trigonal SiSeS [P3₂21, trigonal] by r²SCAN => energy of formation -0.61 eV/atom
Ir4BeSi2 [Pnma] by r²SCAN => energy of formation -0.63 eV/atom
Sr2Ru3O8 [C2/m] by r²SCAN => energy of formation -1.81 eV/atom
rhombohedral Li₃CuS₈ [R3̄, rhombohedral] by r²SCAN => energy of formation -0.49 eV/atom
orthorhombic In₂SnTa₂O₆ [Cmcm, orthorhombic] by r2SCAN+rVV10 => energy of formation -2.20 eV/atom
BaCaPt4 [P6/mmm] by r²SCAN => energy of formation -0.85 eV/atom
rhombohedral Hf₆NbN₇ [R3m, rhombohedral] by r²SCAN => energy of formation -1.80 eV/atom
monoclinic PoSe₃ [P2/m, monoclinic] by optB86b-vdW => energy of formation -0.04 eV/atom
FeIn [P4/mmm] by r²SCAN => energy of formation 0.24 eV/atom
BeSiSe3 [Cm], no spin by r2SCAN+rVV10 => energy of formation -0.55 eV/atom
cubic MgNiSn [F4̄3m, cubic] by r2SCAN+rVV10 => energy of formation -0.25 eV/atom
orthorhombic CuZn₂As₂O₆ [Pbam, orthorhombic] by r2SCAN+U => energy of formation -1.42 eV/atom